Simulation summary

| Compound | Space group | Case | Functional | Remark | Result |
|---|---|---|---|---|---|
| C at an interstitial site near the interface between (1-100)-oriented 4H-SiC and its SiO2 overlayer | - | 1.0 Å into the amorphous SiO2 from interface 2, bonded to 1 C + 1 O at charge +2, bonded to 1 C + 1 O + 1 Si at charge -2 | HSE | one site in one model; shallow levels aren't counted; includes a wider rearrangement of the stack; the defect moves or rebonds away from this site | most stable defect charge state at the valence-band edge of 4H-SiC 2 e; stable charge state for E_F at the 4H-SiC conduction band minimum 0.00 e |
| hexagonal La2O3 | P-3m1 | Zr on La's site next to a vacancy of O, charge +2, spin 1/2, on the O site with 4 La at a mean 2.39 Å, about C3v symmetry, nucleus: Zr with 6 O at 2.14 to 2.18 Å, part of the defect, 4.04 Å from the atom with the most spin | PBEsol on HSE06 geometries | - | integrated spin magnetization in the atom's Voronoi volume 0.066 electrons |
| strontium and tantalum co-doped tetragonal-phase Hf0.5Zr0.5O2 (P42/nmc), at 6.25% and 12.5% of cation sites, respectively | - | zero pressure, one Hf13Zr13Ta4Sr2O64 SQS | r²SCAN+rVV10 | not checked against measurements; the tetragonal cell is distorted, and is tetragonal only on average | direction-averaged optical permittivity 4.98 |
| O4SiZr | I41/amd | palladium at the silicon position | r²SCAN | - | Q_Bader(Pd), q = -4 0.19 e |
| orthorhombic Sb2Se3 | Pnma | Pt on Sb's site, on the 4c site with 6 Se neighbours at a mean 2.95 Å, in the growth that favours it most, with chemical potentials relative to the elements of -0.86 eV for Pt and -0.37 eV for Sb | r²SCAN+rVV10 with HSE06 band edges | not checked against measurements | E_form at the VBM (q = +3) 0.39 eV; E_form at the VBM (q = +2) 1.08 eV; E_form at the VBM (q = +1) 0.93 eV; E_form at the VBM (q = 0) 1.66 eV; E_form at the VBM (q = -1) 1.75 eV; E_form at the VBM (q = -2) 3.36 eV |
| P diffusion along the Σ9 (221)[1-10] symmetric tilt grain boundary in fcc Ir | - | - | GGA-PBEsol | the same calculation in r2SCAN missed its lab check | energy change on segregation from the lowest-energy site in bulk Ir (negative if energetically favourable) -2.01 eV |
| InP | - | palladium at the indium position, total magnetization (μB): 3 for q = 0, 2 for q = -1 | r²SCAN | the spin is unsure; this method missed its lab check | (0/-) acceptor level above the valence band 0.54 eV; (0/-) acceptor level below the conduction band 0.49 eV |
| clean diamond(100)-(2×1) surface with symmetric dimers | - | surface C atom (bonded to 3 C, and to Mo of the adsorbate; level with the adsorbate-free surface's top heavy atom; one of 2 alike) beside intact adsorbed MoO2Cl2, adsorbate coverage of 0.99 per nm² | PBEsol ΔSCF on r²SCAN+rVV10 geometries | its lab check passed, but had no case like this; partly dissociated, with a bond stretched by over 18% | C 1s core ionization energy (relative to the vacuum level of the surface with no adsorbate, calibrated using one experimental peak) 289.86 eV; C 1s CLS relative to the substrate component -1.20 eV |
| reaction Mo(C6H6)2* → Mo(cyclo[CCHCHCHCHCH])(C6H6)* + H* on Mo(321) precovered with 10.8 H per nm² | - | surface cell area 1.67 nm² | r²SCAN+rVV10//rev-vdW-DF2 | the same calculation in rev-vdW-DF2 missed its lab check on clean surfaces' barriers; an adsorbate's ring lies on the surface, and has nearly left its metal | activation energy from the adsorbed reactant 0.59 eV |
| cyclo[C(CHC)CCCHCH]/Ru(10-15) with 8.9 O/nm² preadsorbed | - | surface cell area 1.35 nm² | rev-vdW-DF2 | this method missed its lab check on clean surfaces; the layer rearranges into a higher form than its reference, and a lower one may exist; the search may have missed a lower arrangement of the layer | formation energy with CH4(g) and H2(g) as reference states 8.38 eV; ΔΔE_ads vs. clean surface (positive = weaker binding) 1.82 eV |
| β-Si3N4(10-10) with NH2 and NH coverages of 4.5 and 4.5 nm⁻² | - | band of the Si-N stretch of NH2 bonded to Si (2 modes per cell) at the reacting site before the step N-H* + SiMe3(NMe2) → N-SiMe3* + HNMe2, cell area 1.3 nm² | HSE06-D3(BJ) | not checked against measurements | integrated IR absorption intensity per cell, polarised along the surface normal 72 km/mol |
| reaction AlCl3* → AlCl2* + Cl* on Al-terminated RuAl(100) precovered with 2.5 Me-amd per nm² | - | 1.61 nm² cell, Me-amd: N,N'-dimethylacetamidinate | RPBE//rev-vdW-DF2 | the barrier may be too high, as the path starts above the reactants' lowest state; the saddle has no imaginary mode on a rigid slab; the clean surface's cell may differ in width; the clean surface's value is doubtful | transition-state destabilisation relative to the clean surface, both energies referenced to the gas (positive = less stable) 1.28 eV |
| zircon-type HfO4Si | - | titanium–phosphorus complex (Ti_Hf–P_Si), C1-symmetric defect with net charge -2 | RPBE at r²SCAN's lattice | - | average distance between the defect P atom and 3 neighboring O atoms 1.585 Å |
| GaN | - | fluorine–arsenic complex (F_i–As_N), charge 0, spin 1/2, about Cs symmetry, nucleus: Ga with 4 N at 1.93 to 1.95 Å, 4.5 Å from the atom with the most spin, mean of 2 alike | HSE | this charge is never the stable one; rough, as it's sensitive to the k-mesh; the isotropic part lacks core polarization | isotropic hyperfine parameter a(⁶⁹Ga) -9.14 MHz; ⁶⁹Ga anisotropic hyperfine parameter b (A∥ = a + 2b) 1.99 MHz |
| silver at the coincidence-lattice interface between Ru(0001) and the N-terminated (0001) face of WC-type TaN | - | on the most loosely packed Ru site, 1.01 nm²/solute, 16:13 matched surface cells, rotated 13.9°, TaN strained by 2.2%/2.2% | r²SCAN | not checked against measurements; an idealized interface, with no sites tried inside the TaN | ΔE_seg (bulk Ru substitutional reference, negative = exothermic segregation) -0.10 eV |
| AlMo3 | Pm-3n | vacancy-assisted zinc migration, Mo-site substitutional–vacancy pair, vacancy also on the Mo site | PBEsol on r²SCAN geometries | not checked against measurements; an upper bound; activation energies built on it missed their lab check | migration barrier in all three dimensions 3.43 eV; highest transition-state energy among the impurity hops, referenced to the ground-state impurity–vacancy complex 1.81 eV |